Calculated properties

At the r2SCAN level, neutral Vac_Zn (site 1 of 7) in ordered Mg0.125Zn0.875O (#8) (32-atom supercell) shows a total magnetic moment per cell of 1.907 μB and a largest local magnetic moment (spin contribution) of 0.414 μB.
At the LDA level, neutral Zn_Sc in scandium cadmium zinc oxide (Sc4CdZnO8) (#216) (28-atom supercell) shows a total magnetic moment per cell of 0.997 μB and a largest local magnetic moment (spin contribution) of 0.138 μB.
At the Hartree-Fock level, Br_S (site 4 of 4) in zirconium tin sulfide (ZrSn3S8) (#164) (substitution level 1/24) (remark: doubtful) shows a total magnetic moment per cell of 0.500 μB and a largest local magnetic moment (spin contribution) of 0.076 μB.
At the r²SCAN+D3(BJ) level, Bi_Te (next to 2 Cd and 2 Zn) in CdZn3Se2Te2 (#38) (substitution level 1/8) shows a total magnetic moment per cell of 1 μB and a largest local magnetic moment (spin contribution) of 0.235 μB.
According to PBEsol, Co_Ag in orthorhombic AgCNS (substitution level 1/8) has a total magnetic moment per cell of 2 μB and a largest local magnetic moment (spin contribution) of 1.601 μB.
According to HISS, neutral Va_Sn in vanadium tin sulfide (VSnS4) (#74) (36-atom supercell) has a total magnetic moment per cell of 2.002 μB and a largest local magnetic moment (spin contribution) of 1.713 μB.
At the N12 level, neutral Pt_Ge (site 1 of 3) in Ti4Pt4Ge3Si (#8) (36-atom supercell) (remark: doubtful: the moment doesn't fit the electron count, so bands are partly filled on this k-mesh) shows a total magnetic moment per cell of 1.014 μB and a largest local magnetic moment (spin contribution) of 0.116 μB.
At the PBEsol level, Sr_K (18-fold site) in potassium palladium oxide (K2PdO2) (#36) (substitution level 1/12) shows a total magnetic moment per cell of 1 μB and a largest local magnetic moment (spin contribution) of 0.210 μB.
According to mBEEF, Au_Zn in zinc metasilicate ilmenite (substitution level 1/8) has a total magnetic moment per cell of 1 μB and a largest local magnetic moment (spin contribution) of 0.523 μB.
According to N12, Bi_Te (next to 6 Li and 3 Na) in sodium lithium telluride (NaLiTe) (#189) (substitution level 1/9) (remark: doubtful) has a total magnetic moment per cell of 0.407 μB and a largest local magnetic moment (spin contribution) of 0.109 μB.
According to r²SCAN+rVV10, Ge substituting for Ta in Ba2BiTaO6 (C2/m) (1 in 4) (remark: doubtful) has a total magnetic moment per cell of 0.928 μB.
According to r2SCAN, Bi_Mn in intermetallic MnFe2Al (#139) (substitution level 1/8) (remark: doubtful: the moment doesn't fit the electron count, so bands are partly filled on this k-mesh) has a total magnetic moment per cell of 2.482 μB and a largest local magnetic moment (spin contribution) of 2.837 μB.